Calculated properties

When Ga7P2As5 [R3m] is calculated with GFN1-xTB (tight binding) (remark: without LO-TO splitting), the highest zone-center phonon frequency is 328 cm-1.
We ran PBE on CoPd₃GeSi₃ [Pm, monoclinic] and found that its density of states within about 0.2 eV of the Fermi level is 0.299 states/eV per atom.
We ran PET-MAD-S 1.6 (machine-learned potential) on ordered Ge₀.₅Si₂.₅N₄ [Pm, monoclinic] and found that its volume is 10.7 Å³/atom.
When SiC (P63mc) is measured, the static permittivity is 9.7 (4H, 300 K). When 4H-SiC [P63mc] (started as P63mc (form 1)) is calculated with PBE+D3(BJ), the static dielectric constant is 10.5.
When KAlO2 (Fd-3m) is measured, a = 7.69 Å (cubic, high-cristobalite related). We ran PBEsol on cubic potassium aluminate and found that its lattice constant a is 8.042 Å, its density is 2.505 g/cm³ and its mean distance to the nearest neighbour is 2.139 Å.
When MoSnSi [P3₂12, trigonal] (-3% equibiaxial strain in (0001), other strain components zero) is calculated with r2SCAN+D3(BJ) (remark: without LO-TO splitting), the highest zone-center phonon frequency is 367 cm-1.
We ran PBE on a 2D form of NbWSe₃S (+1.6% equibiaxial in-plane strain) and found that its work function is 5.48 eV.
When ordered Ge₀.₂₅Si₀.₇₅ [P4̄m2, tetragonal] is calculated with MACE-MPA-0 (machine-learned potential), the bulk modulus is 80 GPa.
When AuBiH₄ [Cmmm, orthorhombic] (at 3 GPa) is calculated with LDA, the density of states within about 0.2 eV of the Fermi level is 0.247 states/eV per atom.
When Co₄Ni₃Cu [Pmmm, orthorhombic] ([010] axis strained uniaxially by +3%) is calculated with PBEsol, the density of states within about 0.2 eV of the Fermi level is 1.103 states/eV per atom, the spin polarisation near the Fermi level is -71.11 % and the largest spin moment on one atom is 1.713 μB.
We ran r²SCAN on TiCrN2 [P3m1] (remark: doubtful: it includes the strain energy of another functional's geometry) and found that its formation energy is -1.05 eV/atom.
When ordered Hf₀.₅Ti₀.₅O₂ [Pmn2₁, orthorhombic] (ε_biax = +0.75% in the (001) plane) is calculated with PET-OMAD-S (machine-learned potential), the energy relative to the unstrained cell is 0.678 meV/atom and the mean in-plane stress, positive in tension is 0.789 GPa.
We ran PBE on PrYAl₄ [F4̄3m, cubic] (ε_biax = +1% in the (001) plane) (remark: doubtful) and found that its energy relative to the unstrained cell is 2.092 meV/atom.
When SbBiO4 [Cmcm] is calculated with LDA (remark: doubtful), the theoretical band gap is 1.76 eV.
When 3R-tungsten disulphide [R3m, rhombohedral] (ε_biax = -0.75% in the (0001) plane) is calculated with r2SCAN+D3(BJ), the mean electron effective mass is 0.53 m_e.
We ran PBEsol on BAlPSb [R3m, rhombohedral] (at 4 GPa) and found that its volume is 16.8 Å³/atom.
When Ba₂ZrTiO₆ [P4/mmm, tetragonal] (-2.25% equibiaxial strain in (001), other strain components zero) is calculated with PBE (remark: doubtful), the hole mass (harmonic mean over directions) is 1.226 m_e.
When Ni₅CuSn₆ [P3̄m1, trigonal] is calculated with SevenNet-l3i5 (machine-learned potential), the elastic constant C44 is 50.35 GPa.
We ran PET-OMat-S (machine-learned potential) on Cd₃MnS₄ [Amm2, orthorhombic] and found that its shear modulus (Hill average) is 16.01 GPa, its Young's modulus (Hill average) is 43.74 GPa, its Poisson's ratio (Hill average) is 0.366, its longitudinal speed of sound in a polycrystal is 4.188 km/s, its transverse speed of sound in a polycrystal is 1.926 km/s and its elastic Debye temperature is 220.9 K.
When LaYPt₄Ga₄ [P4mm, tetragonal] (ε_biax = +1% in the (001) plane) is calculated with PBEsol (remark: doubtful), the density of states at the Fermi level is 0.667 states/eV per atom.
We ran WC on Hf₃CN₂ [I4/mmm, tetragonal] (remark: doubtful: it includes the strain energy of another functional's geometry) and found that its formation energy is -1.68 eV/atom.
We ran r²SCAN on ordered In₀.₂₅Al₀.₇₅ [P6̄m2, hexagonal] (remark: without LO-TO splitting) and found that its highest zone-center phonon frequency is 306 cm-1.
We ran HSE06@PBE on GeSi₂N₄ [Cc, monoclinic] and found that its theoretical band gap is 4.72 eV.
When In2Al8P5Sb5 [Cm] (+3% uniaxial strain along [010]) is calculated with PBE+D3, the hole mass (harmonic mean over directions) is 0.345 m_e.